Calculated properties

PbCo$_6$Sc$_{12}$ (space group Im$\bar{3}$, #204)
functional: r²SCAN
mass density: 5.02 g/cm³
energy relative to the most stable decomposition products: 37 meV per atom
cohesive energy of the solid: 4.43 eV atom⁻¹
total density of states (TDOS) at E$_F$: 0.38 per eV per atom

Nb$_2$ScC$_3$ (space group P$\bar{3}$m1, #164)
functional: r²SCAN
mass density: 6.37 g/cm³
energy relative to the most stable decomposition products: 7 meV per atom
cohesive energy of the solid: 7.35 eV atom⁻¹
total density of states (TDOS) at E$_F$: 0.27 per eV per atom

Ru$_3$Ge (space group P6$_3$/mmc, #194)
functional: r²SCAN
mass density: 11.27 g/cm³
energy relative to the most stable decomposition products: 250 meV per atom
cohesive energy of the solid: 5.57 eV atom⁻¹
total density of states (TDOS) at E$_F$: 0.66 per eV per atom

MgWN2 (space group P-6m2)
functional: r²SCAN
mass density: 10.06 g/cm³
cohesive energy of the solid: 5.86 eV atom⁻¹

Pt4Cu2ZnAl (space group P4/mmm)
functional: r²SCAN
mass density: 15.07 g/cm³
energy relative to the most stable decomposition products: -6 meV per atom
cohesive energy of the solid: 5.04 eV atom⁻¹
total density of states (TDOS) at E$_F$: 0.27 per eV per atom

CoTc$_3$ (space group P6$_3$/mmc, #194)
functional: OFR2
mass density: 11.27 g/cm³
total density of states (TDOS) at E$_F$: 1.09 per eV per atom

GaRhNi$_8$ (space group Cmmm, #65)
functional: GGA-PBEsol
mass density: 9.67 g/cm³
energy relative to the most stable decomposition products: 38 meV per atom
total density of states (TDOS) at E$_F$: 1.34 per eV per atom

magnesium indium telluride (space group I$\bar{4}$, #82)
functional: r2SCAN+rVV10
mass density: 5.14 g/cm³
energy relative to the most stable decomposition products: -11 meV per atom
cohesive energy of the solid: 3.03 eV atom⁻¹
experiment: MgIn2Te4 (β-Cu2HgI4 type, I-42m): density 5.39 g/cm³